First-principles data

NaNS2O4F2 (P2_1/c); DFT-r2SCAN; shear modulus 5.6 GPa; Young's modulus 14.7 GPa; Poisson ratio 0.31; density 2.34 g/cm³; hydrostatic bulk modulus 10.8 GPa; universal anisotropy index 2.5
SrNb2O6 (P-31m); DFT-r2SCAN; shear modulus 43.4 GPa; Young's modulus 114 GPa; Poisson ratio 0.31; density 4.73 g/cm³; hydrostatic bulk modulus 87.4 GPa; universal anisotropy index 1.7 [lab value: SrNb2O6 (monoclinic, P21/c): density 5.11 g/cm³ (298 K)]
PdAg8Au3 (P2/m); DFT-r2SCAN; shear modulus 32.1 GPa; Young's modulus 88.5 GPa; Poisson ratio 0.38; density 12.6 g/cm³; hydrostatic bulk modulus 121 GPa; universal anisotropy index 1.2
VWPt6 (P-6m2); DFT-r2SCAN; shear modulus 103 GPa; Young's modulus 275 GPa; Poisson ratio 0.33; density 19.4 g/cm³; hydrostatic bulk modulus 277 GPa; universal anisotropy index 0.35
Sn2Sb2Te5 (P-3m1); r2SCAN+rVV10; shear modulus 17.8 GPa; Young's modulus 44.9 GPa; Poisson ratio 0.26; density 6.33 g/cm³; hydrostatic bulk modulus 29.2 GPa; universal anisotropy index 1.8
NbVS2 (Pnma); DFT-r2SCAN; shear modulus 78.6 GPa; Young's modulus 182 GPa; Poisson ratio 0.16; density 5.45 g/cm³; hydrostatic bulk modulus 89.5 GPa; universal anisotropy index 0.35
LaRu2Sb2 (P4/nmm); DFT-r2SCAN; shear modulus 44.4 GPa; Young's modulus 120 GPa; Poisson ratio 0.35; density 8.97 g/cm³; hydrostatic bulk modulus 133 GPa; universal anisotropy index 0.02
LaRuIrSi2 (I-4m2); DFT-r2SCAN; shear modulus 96.3 GPa; Young's modulus 235 GPa; Poisson ratio 0.22; density 9.13 g/cm³; hydrostatic bulk modulus 135 GPa; universal anisotropy index 0.40
AgPSe4 (P-1); r2SCAN+rVV10; shear modulus 7.2 GPa; Young's modulus 18.6 GPa; Poisson ratio 0.29; density 4.44 g/cm³; hydrostatic bulk modulus 11.4 GPa; universal anisotropy index 6.4
Ti6Al2N (I4/mmm); DFT-r2SCAN; shear modulus 51.3 GPa; Young's modulus 138 GPa; Poisson ratio 0.34; density 4.34 g/cm³; hydrostatic bulk modulus 143 GPa; universal anisotropy index 4.1
Ba2NiCu (R3m); r2SCAN+rVV10; shear modulus 6.0 GPa; Young's modulus 16.1 GPa; Poisson ratio 0.35; density 4.93 g/cm³; hydrostatic bulk modulus 17.4 GPa; universal anisotropy index 10
Ag5Al7 (Pmm2); DFT-r2SCAN; shear modulus 30.1 GPa; Young's modulus 82.1 GPa; Poisson ratio 0.36; density 6.15 g/cm³; hydrostatic bulk modulus 100 GPa; universal anisotropy index 0.64